Calculations on Mg2MnWN4 (P63/mmc) with r²SCAN yield a volume of 9.4 Å³/atom.
Calculations on Al2NbO5 (#14) with r²SCAN yield a volume of 9.5 Å³/atom.
With r²SCAN+rVV10, we obtain for Nb2SiO7 (#2) a formation energy of -2.94 eV/atom.
Calculations on cubic zirconium oxysulfide(111) surface with r²SCAN+rVV10 yield a surface energy of 1.06 J/m2.